Computed values

crystal, space group, case, theory, remark, surface energy [J/m2], expt.
(110)-oriented rock-salt MnO surface, Fm-3m, 4.7 Å film, PBE, not the ground state, 1.11, -
(001)-oriented tetragonal MoO2 surface, -, 6.4 Å film, PBEsol, -, 1.19, -
(110)-oriented zinc-blende InP surface, -, 10.5 Å film, revTPSS, doubtful: it includes the strain energy of another functional's geometry, 0.59, "surface energy = 0.86 J/m² (single crystal, (110) face, indentation bend fracture)"
(11-20)-oriented TaVN2 surface, P-6m2, 8.5 Å film, MACE-MPA-0 (machine-learned potential), -, 1.97, -
(10-10)-oriented GaSe surface, P63/mmc, 6.5 Å film, revPBE+D3(BJ), doubtful: it includes the strain energy of another functional's geometry, 0.68, -
(110)-oriented RuCoAl2 surface, P4/mmm, 8.2 Å film, SevenNet-0 (machine-learned potential), -, 2.31, -
(010)-oriented HfZr2N3 surface, Immm, 4.5 Å film, PBEsol, -, 1.68, -
(110)-oriented Cs2PdPt2Se4 surface, Fmmm, 5.7 Å film, r2SCAN, "doubtful: the cells may differ in a second way, such as a distortion that only some of them made, so their differences needn't come from the stated change", 0.71, -
NiAgCu4, Cm, "(010) surface, 3.7 Å film", EAM (force field), -, 1.52, -
(001)-oriented AlN surface, Fm-3m, 10.1 Å film, r2SCAN, -, 1.55, -
galena (PbS), -, "(001) surface, 5.9 Å film", PBE, -, 0.11, -
stishovite (SiO2), P42/mnm, "(001) surface, 6.7 Å film", LDA, -, 3.53, SiO2 (phase not stated): mean surface energy = 0.3 J/m²
(11-20)-oriented LaAgO2 surface, P63/mmc, 5.8 Å film, PBE, -, 0.69, -
(100)-oriented Ga4AlP4As surface, Imm2, 7.8 Å film, MS2, doubtful: it includes the strain energy of another functional's geometry, 0.87, -
(101)-oriented Ba3Sc2O6 surface, I4/mmm, 4.0 Å film, r2SCAN+rVV10, -, 0.90, -
(110)-oriented C11b Hf2Cu surface, -, 4.4 Å film, SevenNet-l3i5 (machine-learned potential), -, 1.30, -